WC run on NiAs-type MoN (#194), +2.25% biaxial strain in the (0001) plane, other dimensions held finished: average DOS within approximately ±0.2 eV of the Fermi level = 0.480 states/eV per atom, Fermi velocity averaged over the Fermi surface = 6.705 10⁵ m/s